DFT results

gaseous InBrI (name: bromoiodoindium) was studied in ωB97M-V//ωB97X-D3(BJ), where its change in the cation's energy on relaxing from the neutral's geometry equals -0.88 eV and its change in the anion's energy on relaxing from the neutral's geometry equals -0.64 eV.

Within DFT (r2SCAN), an O atom (bonded to 1 In and 3 Zn; 3.32 Å from the defect) at an O vacancy holding one H (charge -1; as H on metal; the missing O was bonded to 2 In and 1 Zn; nearest metals In at 2.0 Å, In at 2.1 Å, Zn at 2.7 Å, Zn at 3.5 Å and In at 3.6 Å) in amorphous InGaZnO4 of low density (5.53 g/cm³) (remark: not checked against measurements; a learned potential made the glass; it may ionize in a larger cell; metals trap two of the electrons, and in HSE06 such forms are almost never as stable as charge +1; without the cell's charged background, about 0.2 eV higher per unit of positive charge; with the core hole its sign may differ) is found to have an initial-state O 1s binding-energy shift (relative to its element's mean in the defect-free film) of 0.05 eV and an initial-state O 1s binding-energy shift (relative to the same atom without the defect) of -0.07 eV.

Within r2SCAN+rVV10, the reaction O-H* + HfCl4 → O-HfCl3* + HCl at a full inhibitor layer of acetic acid (bound by AcOH + OH* → C2H3O2* + H2O; 3.4 per nm²) on amorphous SiO2 film surface with an areal OH density of 4.1/nm² (slab cell with a surface area of 1.45 nm²) (remark: one patch of a glass that a learned potential made; the slab has a lower form) is found to have a Bader charge of the reacting O atom at the transition state of -1.51 e, a Bader charge of the reacting H atom at the transition state of 0.46 e, a Bader charge of the reacting Hf atom at the transition state of 2.55 e and a Bader charge of the reacting Cl atom at the transition state of -0.47 e.

the aqueous cleavage of the Si-O bond of Si(OH)2F-OSi(OH)3 (a cluster model of SiO2) by water (helped by acetic acid) (extra explicit waters: 3, etchant: 1 M, mechanism: associative) was studied in r2SCAN-D4/SMD//B3LYP-D4 (remark: this method missed its lab check), where its Gibbs energy barrier at 25 °C (largest rise from the reactants or any minimum reached first) equals 55.4 kJ/mol and its log10 of the Eyring rate per bond in s⁻¹ (25 °C, 1 mol/L of etchant) equals 3.1.

Within transition-state theory on optB88-vdW//r2SCAN+rVV10, the reaction O-H* + HfCp(OMe)3 → O-Hf(C5H5)(OMe)2* + MeOH (HfCp(OMe)3 = (cyclopentadienyl)trimethoxohafnium) on OH-covered wurtzite CoO(0001) (5.7 bridging OH/nm²) as a model for the native oxide on Co (1.40 nm² supercell, gas pressure 10 Pa) (remark: r2SCAN+rVV10 missed its lab check on sticking probabilities; includes a rearrangement of the surface; this method nearly closes the oxide's gap) is found to have a Arrhenius activation energy of the reaction from the adsorbed state (250 °C) of 0.39 eV and a log10 of the rate constant of the reaction from the adsorbed state in s⁻¹ (250 °C) of 10.7.

An O atom (bonded to 1 In and 2 Ga at 1.82 to 2.24 Å) in amorphous In-Ga-Zn oxide (In:Ga:Zn = 2:2:1) (defect-free, quenched sample 2) was studied in LAK on r2SCAN geometries (remark: such values missed their lab check; a learned potential made the glass), where its quadrupole coupling C_Q of ¹⁷O equals 4.20 MHz.

The reaction SiCl3* + H* → SiCl2* + HCl(g) (elimination from an adsorbed fragment; the group's Cl leaves with the other site's H, and its Si atom bonds to that site) at two bonded surface atoms (Si-SiCl3 and Si-H) on otherwise H-passivated Si(110) surface (lateral cell size 1.25 nm²) was studied in transition-state theory on HSE06-D3(BJ)//r2SCAN+rVV10 with a CCSD(T) cluster correction (remark: not checked against measurements), where its log10 of the rate constant of crossing the barrier in s⁻¹ (400 °C) equals -11.1, its log10 of the rate constant of crossing the barrier in s⁻¹ (600 °C) equals -5.4, its log10 of the rate constant of crossing the barrier in s⁻¹ (800 °C) equals -1.9 and its log10 of the rate constant of crossing the barrier in s⁻¹ (1000 °C) equals 0.6.

The point defect B_i in m-HfO2 (charge -2, spin 1/2, about C1 symmetry, nucleus: Hf with 7 O at 2.05 to 2.24 Å, 4.72 Å from the atom with the most spin) was studied in hybrid DFT (HSE06) (remark: this charge is never the stable one), where its net spin on the atom (in its Voronoi cell) equals 0.008 electrons, its net s spin on the atom (in its PAW sphere) equals 0.001 electrons, its net p spin on the atom (in its PAW sphere) equals 0.001 electrons and its net d spin on the atom (in its PAW sphere) equals 0.008 electrons.